With PBE, we obtain for Sc5N4P in I4/m (+2.25% biaxial strain in the (001) plane) a length of lattice vector a of 7.554 Å, a lattice parameter c of 4.708 Å, a mass density of 3.855 g cm⁻³, an average distance from each atom to its closest neighbor of 2.234 Å, a smallest first-neighbour distance of phosphorus of 2.354 Å and a first-shell P bond distance (max.) of 2.566 Å.